Computed values

Formula	Symmetry	System	Theory	Remark	Result
HfSiO4	I41/amd	N on O's site next to interstitial H, charge +1, spin 1/2, about C1 symmetry, nucleus: H with 1 N at 1.03 Å and 1 Hf at 2.55 Å, part of the defect, 1.03 Å from the atom with the most spin	DD-PBE0 on HSE06 geometries	this charge is never the stable one	¹H isotropic hyperfine coupling constant -47.6 MHz; T(¹H) (A∥ = A_iso + 2T) 26.0 MHz; site spin magnetisation (Voronoi-cell integration) 0.034 electrons
Ru(0001) slab with an ordered (2×2) overlayer of O adatoms in threefold hcp positions (¼ monolayer)	-	Si atom (in C2H6NSi; bonded to N, and to 3 Ru of the surface) of reacted SiH3(NMe2) (split into C2H7NSi (on Ru) and 2 × H (on Ru)), 0.99 nm⁻² coverage	PBEsol ΔSCF on r2SCAN+rVV10 geometries	not checked against measurements; other products may be lower	core-level Si 2p3/2 binding-energy shift (relative to Si bonded to 3 H and N in gaseous SiH3(NMe2), after adding the adsorbate-free surface's work function) -1.51 eV
amorphous SiO2 with 4.1 OH per nm²	-	butylphosphonic acid adsorbed, 1.45 nm² cell, gas at 10 Pa	transition-state theory on rev-vdW-DF2//r2SCAN+rVV10	not checked against measurements; one patch of a glass that a learned potential made; the slab has a lower form	log10 of the equilibrium fractional coverage by the intact molecule at 250 °C, ignoring reactions -2.5
α-Al2O3	-	oxygen self-interstitial, charge -1, spin 1/2, about C2 symmetry, nucleus: O with 3 Al at 1.84 to 1.99 Å and 1 O at 1.86 Å, part of the defect and with the most spin, mean of 2 alike	DFT-HSE06	this charge is never the stable one	¹⁷O A-tensor eigenvalue of smallest magnitude 23.2 MHz; ¹⁷O principal hyperfine coupling constant (middle by magnitude) 23.7 MHz; ¹⁷O HFC principal value Aii (greatest in magnitude) -228 MHz; core-polarization contribution to the ¹⁷O isotropic hyperfine coupling constant 71.0 MHz
amorphous InGaZnO_x (In/Ga/Zn molar ratio 1/3/6)	-	O atom (bonded to 1 In, 1 Ga and 1 Zn; 3.07 Å from the defect) at an O vacancy holding one H (charge -1; as H on metal; the missing O was bonded to 1 In, 1 Ga and 2 Zn; nearest metals Ga at 1.9 Å, Zn at 2.0 Å, Zn at 2.3 Å, In at 2.9 Å and Zn at 3.5 Å)	LAK on r2SCAN geometries	such values missed their lab check; a learned potential made the glass; it may ionize in a larger cell; metals trap two of the electrons, and in HSE06 such forms are almost never as stable as charge +1	C_Q(¹⁷O) 4.27 MHz
clean W(110)	-	reaction Hf(NMe2)4 → C8H23HfN4* + H* (by C-H scission; Hf(NMe2)4 = tetrakis(dimethylamido)hafnium) at a full inhibitor layer of chlorotrimethylsilane (bound by SiMe3Cl → SiC3H9* + Cl*; 2.0 per nm²), 1.48 nm² supercell, gas pressure 10 Pa	transition-state theory on optB88-vdW//r2SCAN+rVV10	not checked against measurements; a product has no bond to the surface, and might desorb; the inhibitors move aside, over an unknown barrier; with estimated vibrations	log10(k_−1/s⁻¹) for the reverse step at 250 °C 9.8
amorphous InGaZnO_x (In/Ga/Zn molar ratio 2/1/1)	-	In atom (neighbours O at 2.09, 2.14, 2.16, 2.17, 2.25 and 2.30 Å; nearest metal Zn at 2.91 Å; 4.92 Å from the defect) at an O vacancy (charge +1; the missing O was bonded to 2 In and 1 Ga; nearest metals In at 2.0 Å, In at 2.1 Å, Ga at 2.8 Å, Zn at 3.7 Å and Ga at 3.8 Å)	DFT-r2SCAN	not checked against measurements; a learned potential made the glass; this method's Ga and In couplings were 30 to 70% too small in two measured radicals; the isotropic part lacks core polarization; this form is never the stable one in HSE06	¹¹⁵In hyperfine tensor average (Axx + Ayy + Azz)/3 22.5 MHz; principal ¹¹⁵In hyperfine coupling constant of least magnitude 21.4 MHz; ¹¹⁵In hyperfine interaction along the principal axis of second-strongest coupling 21.7 MHz; principal ¹¹⁵In hyperfine coupling constant of greatest magnitude 24.3 MHz
free-standing HfO2 slab (parent phase: tetragonal P42/nmc, orientation: (100), cation layers: 8)	-	indexed in a 3.6 × 3.6 × 5.2 Å basis, double-sided H2O adsorption, 1 per side per 37 Å² cell	r2SCAN+rVV10	not checked against measurements; it may have no barrier to the lower form; sensitive to the arrangement of H; only metastable; the k-mesh can miss a band edge	electron affinity from the bulk band edge for the surface with the higher vacuum level 2.71 eV; electron affinity from the bulk CBM at the surface with the lower vacuum level 1.61 eV
SiH(NMe2)3 adsorbed on bare NiAl(110)	-	coverage 1.08 per nm², reacted: split into SiC6H18N3 (on Al and Ni) and H (on Ni), 1 Si-H bond opened	r2SCAN+rVV10	this method missed its lab check; other products may be lower	reactive adsorption energy relative to the gas-phase molecule (negative = exothermic) -2.20 eV
gaseous WCl4S in the saturated vapor over solid W4Cl16S4	-	molecular crystal, space group P21/c, Z = 2 in the primitive cell	PBE0-D4//rev-vdW-DF2	the same calculation in rev-vdW-DF2 missed its lab check on differences between like compounds; melting and decomposition are ignored	vapour-phase mole fraction at the temperature where the vapour pressure reaches 1 Torr 1
Mo	Im-3m	Ge on Mo's site	DFT-r2SCAN	the same calculation in PBEsol missed its lab check	relaxation volume -1.7 Å³; dE_f/dε for biaxial strain in the (110) plane, tension positive 32 meV/%; ∂E_form/∂ε for [100] uniaxial loading with free lateral relaxation, tensile strain positive 14 meV/%
β-Si3N4(0001) with 6.0 NH2 and 6.0 NH per nm²	-	band of the symmetric N-H stretch of weakly hydrogen-bonded NH2 bonded to Si (2 modes per cell) at the reacting site before the step N-H* + SiMe2(NMe2)2 → N-SiMe(NMe2)2* + CH4, 1.5 nm² cell	DFT-PBEsol	such values missed their lab check in r2SCAN+rVV10	intensity-weighted band center in the harmonic approximation 3367 1/cm